Simulation summary

TaNbO$_5$ (space group P2$_1$/m), uniaxially strained by +2.4% along [010] / GGA-PBE / d$_{max}$ from O to its first coordination shell 2.177 Å / average Poisson strain -0.194 %
bayerite H$_3$AlO$_3$, (100)-plane biaxial strain: -2% / PBE+D3(BJ) / d$_{max}$ from O to its first coordination shell 0.991 Å / out-of-plane strain normal to (100) 0.210 %
CaGe$_2$O$_5$ (space group P-1) / GGA-PBE / d$_{max}$ from O to its first coordination shell 1.987 Å
hafnium titanate (space group Pc), (001)-plane biaxial strain: +1% / GGA-PBE / d$_{max}$ from O to its first coordination shell 2.186 Å / out-of-plane strain normal to (001) -0.979 %